First-principles data

Within r²SCAN, an In atom (with a share of the trapped electrons; neighbours O at 2.08, 2.12 and 2.17 Å; nearest metal Ga at 2.51 Å; 5.37 Å from the defect) at an O vacancy holding one H (charge -1; as H on metal; the missing O was bonded to 3 Ga; nearest metals Ga at 1.6 Å, Ga at 2.1 Å, Ga at 2.9 Å, In at 3.1 Å and In at 3.4 Å) in amorphous In-Ga oxide (In:Ga = 1:2) (remark: not checked against measurements; a learned potential made the glass; metals trap two of the electrons, and in HSE06 such forms are almost never as stable as charge +1; includes a lasting rearrangement of the glass; without the cell's charged background, about 0.2 eV higher per unit of positive charge; with the core hole its sign may differ) is found to have an initial-state In 1s binding-energy shift (relative to its element's mean in the defect-free film) of 0.29 eV and an initial-state In 1s binding-energy shift (relative to the same atom without the defect) of -0.26 eV.

An In atom (bonded to 6 O; 3.82 Å from the defect) at an O vacancy (charge +2; the missing O was bonded to 2 In, 1 Ga and 1 Zn; nearest metals Zn at 2.2 Å, Ga at 2.3 Å, In at 2.5 Å, In at 2.5 Å and Ga at 3.2 Å) in a-InGaZnO (In:Ga:Zn = 4:1:1) was studied in r²SCAN (remark: not checked against measurements; a learned potential made the glass; includes a lasting rearrangement of the glass; without the cell's charged background, about 0.2 eV higher per unit of positive charge; with the core hole its sign may differ), where its initial-state In 1s binding-energy shift (relative to its element's mean in the defect-free film) equals 0.50 eV and its initial-state In 1s binding-energy shift (relative to the same atom without the defect) equals -0.01 eV.

An In atom (bonded to 6 O; 3.12 Å from the defect) at interstitial H (charge +1; as a hydroxyl; nearest metals In at 2.5 Å, In at 2.6 Å, In at 2.6 Å, In at 2.8 Å and In at 3.1 Å) in a-InGaZnO (In:Ga:Zn = 10:1:1) was studied in r²SCAN (remark: not checked against measurements; a learned potential made the glass; includes a lasting rearrangement of the glass; without the cell's charged background, about 0.2 eV higher per unit of positive charge; with the core hole its sign may differ), where its initial-state In 1s binding-energy shift (relative to its element's mean in the defect-free film) equals 0.71 eV and its initial-state In 1s binding-energy shift (relative to the same atom without the defect) equals -0.05 eV.

Within r²SCAN, an In atom (bonded to 5 O and 1 H; to 6 O without the defect; 2.10 Å from the defect) at an O vacancy with one H 2.6 Å away (charge -1; as H on metal; the missing O was bonded to 2 In and 1 Zn; the metals nearest to the vacant site are In at 1.5 Å, In at 1.9 Å, Zn at 3.3 Å, Zn at 3.4 Å and Zn at 3.5 Å) in low-density amorphous InGaZnO₄ (5.53 g/cm³) (remark: not checked against measurements; a learned potential made the glass; the structure isn't a minimum in HSE06; metals trap two of the electrons, and in HSE06 such forms are almost never as stable as charge +1; without the cell's charged background, about 0.2 eV higher per unit of positive charge; with the core hole its sign may differ) is found to have an initial-state In 1s binding-energy shift (relative to its element's mean in the defect-free film) of 0.01 eV and an initial-state In 1s binding-energy shift (relative to the same atom without the defect) of -0.36 eV.

Within r²SCAN, an In atom (bonded to 6 O; 3.96 Å from the defect) at an O vacancy holding one H (charge +1; as H on metal; the missing O was bonded to 2 In, 1 Ga and 1 Zn; nearest metals Ga at 1.9 Å, Zn at 2.1 Å, In at 2.3 Å, In at 2.7 Å and In at 3.2 Å) in amorphous In-Ga-Zn oxide (In:Ga:Zn = 3:2:1) (remark: not checked against measurements; a learned potential made the glass; without the cell's charged background, about 0.2 eV higher per unit of positive charge; with the core hole its sign may differ) is found to have an initial-state In 1s binding-energy shift (relative to its element's mean in the defect-free film) of 0.20 eV and an initial-state In 1s binding-energy shift (relative to the same atom without the defect) of 0.02 eV.

Within r²SCAN, an In atom (bonded to 7 O; to 6 O without the defect; 2.78 Å from the defect) at interstitial H (charge +1; as a hydroxyl; nearest metals Zn at 2.4 Å, In at 2.7 Å, In at 2.8 Å, Zn at 2.9 Å and Ga at 3.2 Å) in a-InGaZnO (In:Ga:Zn = 1:4:1) (remark: not checked against measurements; a learned potential made the glass; without the cell's charged background, about 0.2 eV higher per unit of positive charge; with the core hole its sign may differ) is found to have an initial-state In 1s binding-energy shift (relative to its element's mean in the defect-free film) of 0.38 eV and an initial-state In 1s binding-energy shift (relative to the same atom without the defect) of 0.34 eV.

An In atom (bonded to 5 O; to 6 O without the defect; 3.61 Å from the defect) at interstitial H (charge -1; as a hydroxyl; nearest metals In at 2.6 Å, In at 2.7 Å, In at 2.7 Å, In at 3.0 Å and In at 3.1 Å) in amorphous In-Zn-O with In:Zn = 5:1 was studied in r²SCAN (remark: not checked against measurements; a learned potential made the glass; it may ionize in a larger cell; metals trap two of the electrons, and in HSE06 such forms are almost never as stable as charge +1; includes a lasting rearrangement of the glass; without the cell's charged background, about 0.2 eV higher per unit of positive charge; with the core hole its sign may differ), where its initial-state In 1s binding-energy shift (relative to its element's mean in the defect-free film) equals 0.11 eV and its initial-state In 1s binding-energy shift (relative to the same atom without the defect) equals 0.07 eV.

An In atom (bonded to 5 O; 2.70 Å from the defect) at interstitial H (charge +1; as a hydroxyl; nearest metals In at 2.6 Å, In at 2.7 Å, In at 2.7 Å, Zn at 2.8 Å and In at 2.9 Å) in amorphous In-Zn-O with In:Zn = 2:1 was studied in r²SCAN (remark: not checked against measurements; a learned potential made the glass; includes a lasting rearrangement of the glass; without the cell's charged background, about 0.2 eV higher per unit of positive charge; with the core hole its sign may differ), where its initial-state In 1s binding-energy shift (relative to its element's mean in the defect-free film) equals 0.20 eV and its initial-state In 1s binding-energy shift (relative to the same atom without the defect) equals 0.02 eV.